Simulation summary

| Compound | System | Theory | Remark | Result |
|---|---|---|---|---|
| Hg + Bi system (two neutral atoms in free space) | lowest-energy state found, with respect to the isolated atoms | scalar-relativistic MP2 | not checked against measurements | interaction energy (0.9 Å apart) 679.9 eV; interaction energy (1 Å apart) 431.5 eV; interaction energy (1.1 Å apart) 277.3 eV |
| amorphous In-Ga-Zn oxide (In:Ga:Zn = 4:2:3) | In atom (bonded to 5 O at 2.08 to 2.25 Å), defect-free, quenched sample 5 | r2SCAN | such values missed their lab check, which had only other elements; a learned potential made the glass | quadrupole coupling C_Q of ¹¹⁵In 333 MHz; field-gradient asymmetry η 0.35 |
| wurtzite zinc oxide | Sb incorporated on the Zn sublattice (SbZn), charge +2, spin 1/2, about C3v symmetry, nucleus: Zn with 4 O at 1.96 to 2.05 Å, 5.16 Å from the atom with the most spin | HSE06 | this charge is never the stable one; the isotropic part lacks core polarization | principal ⁶⁷Zn hyperfine value (smallest in size) 2.00 MHz; principal ⁶⁷Zn hyperfine value (middle in size) 2.00 MHz; principal ⁶⁷Zn hyperfine value (largest in size) 2.68 MHz |
| non-crystalline InGaZnO4 with 6.9 surface OH per nm² | reaction O-In(NMe2)2* + H2O → O-In(NMe2)(OH)* + HNMe2 (co-reactant's ligand exchange; following O-H* + In(NMe2)3 → O-In(NMe2)2* + HNMe2; the grafted In is bonded to one O and one OH of the surface), periodic surface cell, 1.16 nm² | r²SCAN+rVV10 | not checked against measurements; one patch of a glass that a learned potential made | adsorption energy before reaction (negative if bound) -0.72 eV; reaction energy (from the separated reactants to the separated products) -0.01 eV; reaction energy (from the separated reactants to the separated products, at the best site found) -0.31 eV; reaction energy (from the separated reactants to the adsorbed products, before desorption) -1.49 eV; desorption energy of the gaseous product 1.48 eV |